Simulation summary

Q: What does AM05 give for tetragonal SnTiO3 (P4mm)?
A: The formation energy from the elements is -2.3 eV/atom.

Task: estimate the r²SCAN+SOC result for intermetallic Zr3ScPt4Pd8 (I4/mmm).
Answer: computed bandgap 0.0 eV

Q: What does vdW-DF-cx give for intermetallic PtAu4Cu3 (Pmmm)?
A: The DOS within ~0.2 eV of EF is 0.318 states/eV per atom.

Q: What does PBEsol give for intermetallic FeCoPd4Mn10 (C2/m) (remark: doubtful)?
A: The net magnetic moment μ is 0.7 μB/atom.